DFT results

AlC2Mo2W (space group P63/mmc); r2SCAN; V/N 12.5 Å³/atom
Co2Ge2Zr (space group I4/mmm), -1.6% biaxial strain in the (110) plane; r2SCAN+rVV10; V/N 14.0 Å³/atom
In2N4ScY (space group R-3m), at 5 GPa; MACE-MPA-0 (machine-learned potential); V/N 12.6 Å³/atom
Al7As5Sb2 (space group R3m), at 1.5 GPa; HISS; V/N 23.9 Å³/atom
Si2Sn3 (space group Imm2), +1% uniaxial strain along [010]; HSE06; V/N 28.7 Å³/atom
BeCd4Te5 (space group R3m); PBEsol; V/N 31.7 Å³/atom
Cs6OTe2 (space group P-3m1); r2SCAN+D3(BJ); V/N 41.8 Å³/atom
Al2N3Sc (space group I-4m2); r2SCAN; V/N 11.7 Å³/atom
GeHfLiRh (space group F-43m); MS2; V/N 14.7 Å³/atom
AlPt6Zr (space group P4/mmm); rMS-RPBEl; V/N 15.3 Å³/atom
In4PbSn3 (space group C222); PBEsol; V/N 26.6 Å³/atom
CdO6PtSn2 (space group Cmmm), +0.75% uniaxial strain along [001]; BLYP; V/N 14.0 Å³/atom